Computed values

formula; space group; system; method; remark; result
Ba₂SeH₂; I4/mmm, #139; (100) in-plane biaxial strain of +1%, no out-of-plane cell relaxation; WC; -; "total energy per atom referenced to zero strain 1.158 meV/atom; mean in-plane stress σ∥ (positive = tensile) 0.905 GPa"
Hf8Ir2AgAu; I4/mmm; -; optB88-vdW; doubtful: it includes the strain energy of another functional's geometry; ΔHf -0.5 eV per atom
Mg3BN3; P4/mmm; -; PBEsol; -; "lowest Γ-point phonon frequency excluding acoustic modes (imaginary reported as negative) 145.4 1/cm; mean phonon thermal conductivity κph at a temperature of 300 K 16.14 W m⁻¹ K⁻¹; basal-plane (⊥ c) lattice thermal conductivity at room temperature 18.55 W m⁻¹ K⁻¹; c-axis component of the lattice thermal conductivity tensor at room temperature 11.32 W m⁻¹ K⁻¹; direction-averaged lattice contribution to the thermal conductivity at room temperature with every element isotopically pure 16.61 W m⁻¹ K⁻¹"
W₂NbSb; P4₂/mmc, #131; lattice fixed to that of Ta₂NbSb; optB88-vdW; -; DOS within ~0.2 eV of EF 0.604 states/eV per atom
Ag₂SiS₃; Cmc2₁, #36; -; PBEsol; -; static k value 10
orthorhombic LaGaO₃; Pnma, #62; under biaxial strain of -1.5% in the (001) plane; r2SCAN; -; "longest Ga–neighbour distance in the first coordination sphere 1.971 Å; (001) out-of-plane strain 1.164 %"
CsRb₂AsF₆; R3, #146; -; CAM-B3LYP; -; atomic volume 21 Å³ per atom
ScTi₂Si₂; P4/mbm, #127; -; PBEsol; -; ΔHf -0.8 eV per atom
RbMgTlF₄; I4mm, #107; under biaxial strain of -1.2% in the (001) plane; PBEsol; -; calculated minimum direct band gap 4.034 eV
YScAs₂; R-3m, #166; -; HSE06; -; calculated Eg 0.0 eV
Ta₂Ti₂CN₃; P3m1, #156; -; MACE-MPA-0 (machine-learned potential); -; atomic volume 11 Å³ per atom
Na₃In₃SeS₅; P31m, #157; under 1 GPa pressure; HSE06; -; atomic volume 21 Å³ per atom
ZnMoN₂; P6₃/mmc, #194; under biaxial strain of +0.75% in the (10-10) plane; r2SCAN; without LO-TO splitting; highest Γ-point phonon frequency 729 1/cm
IrPtAl2; P4/mmm; -; r2SCAN; -; ΔHf -1.0 eV per atom
Ba2As; Fm-3m; -; PBEsol; -; K0 30 GPa
W2Co; Fmmm; -; r2SCAN; -; "S-wave velocity of the polycrystalline material 2.467 km/s; Debye temperature derived from elastic moduli 342.9 K"
MnP-type PtGe; -; -; r²SCAN+SOC; -; DOS within ~0.2 eV of EF 0.244 states/eV per atom
Hg₅AuCu₂; I4/mmm, #139; -; r²SCAN+SOC; doubtful: the cell and its end members may not have kept one structure; alloy formation enthalpy from the Pm-3m parent compounds Au₃Cu and Hg₃Cu 6.844 meV/atom
RbSnInBr6; P312; -; GW (G₀W₀@r²SCAN); -; calculated Eg 3.8 eV
CsRhSe₂; P-3m1, #164; -; HSE06; -; calculated minimum direct band gap 2.141 eV
TiAl₂; P6₂22, #180; -; HSE06; -; calculated Eg 0.0 eV
CaZnO₂; R-3m, #166; lattice fixed to that of SrZnO₂; r²SCAN+D4; -; calculated Eg 2.5 eV
MgNi₂AuN; P4/mmm, #123; -; AM05; -; DOS within ~0.2 eV of EF 0.716 states/eV per atom
RbZnP; P-6m2, #187; -; PET-OMat-S (machine-learned potential); -; "stiffness matrix element C44 11.39 GPa; polycrystalline Poisson's ratio ν (Hill average) 0.239; longitudinal wave velocity of the polycrystalline aggregate 4.140 km/s; S-wave velocity of the polycrystalline material 2.424 km/s; Debye temperature derived from elastic moduli 266.7 K"